First-principles data

Co3V(PO4)4 (Pm) by r2SCAN+U => V-site Vzz 3.14 ×10²¹ V/m², ηQ(V) 0.22, V quadrupolar coupling magnitude 3.95 MHz, highest ν_NQR(V) 0.842 MHz
HgGaAlS4 (I-4) by r²SCAN => Ga-site Vzz -1.27 ×10²¹ V/m², ηQ(Ga) 0.00, Ga quadrupolar coupling magnitude 5.25 MHz, highest ν_NQR(Ga) 2.62 MHz, Al-site Vzz 0.50 ×10²¹ V/m², ηQ(Al) 0.00
Al(SeH)Se (Pm) by r2SCAN+rVV10 => Al-site Vzz -2.02 ×10²¹ V/m², ηQ(Al) 0.56, Al quadrupolar coupling magnitude 7.17 MHz, highest ν_NQR(Al) 2.04 MHz
RaMnF6 (R-3m) by r2SCAN+U => F-site Vzz 13.6 ×10²¹ V/m², ηQ(F) 0.22
Ag2GeSbTe4 (P2/m) by r2SCAN+rVV10 => Ge-site Vzz 0.34 ×10²¹ V/m², ηQ(Ge) 0.01, Ge quadrupolar coupling magnitude 1.63 MHz, highest ν_NQR(Ge) 0.272 MHz, Sb-site Vzz -1.17 ×10²¹ V/m², ηQ(Sb) 0.73
La3NiPt (P21/m) by r²SCAN => Ni-site Vzz 5.72 ×10²¹ V/m², ηQ(Ni) 0.25, Ni quadrupolar coupling magnitude 22.4 MHz, highest ν_NQR(Ni) 11.3 MHz
Mg3Ag2Al (Fd-3m) by r²SCAN => Mg-site Vzz -1.23 ×10²¹ V/m², ηQ(Mg) 0.27, Mg quadrupolar coupling magnitude 5.90 MHz, highest ν_NQR(Mg) 1.74 MHz, Ag-site Vzz 0.31 ×10²¹ V/m², ηQ(Ag) 0.00
SrMgAgSn2 (I-4m2) by r²SCAN => Sr-site Vzz 1.65 ×10²¹ V/m², ηQ(Sr) 0.00, Sr quadrupolar coupling magnitude 12.1 MHz, highest ν_NQR(Sr) 2.02 MHz, Mg-site Vzz -0.81 ×10²¹ V/m², ηQ(Mg) 0.00